BaCdS<sub>2</sub> (barium cadmium sulfide) (space group #62), (001) surface plane, 20.7 Å thin film | PET-OMat-S+D3(BJ) (machine-learned potential) | γ<sub>surf</sub> 0.64 J m⁻²